The neutral helium interstitial in tetragonal Pt₂CuAl (P4/mmm) (32-atom host supercell, chemical potentials taken from the elemental phases) was studied in BEEF-vdW (remark: doubtful: it includes the strain energy of another functional's geometry), where its E_f equals 4.73 eV.
Arsenic incorporated on the cadmium sublattice in rock-salt CdSe (substituted fraction x = 1/16) was studied in PBEsol, where its DOS near E_F (about ±0.4 eV) equals 0.100 states/eV per atom.
Within PBEsol+D3(BJ), cubic Na₆TeSeH₂ (Fm3̄m) is found to have a cell volume per atom of 18.3 Å³ per atom.
Calcium incorporated on the indium sublattice (site 1 of 2) in cubic In₂O₃ (substituted fraction x = 1/16) was studied in PBEsol, where its energy of substitution equals -0.92 eV.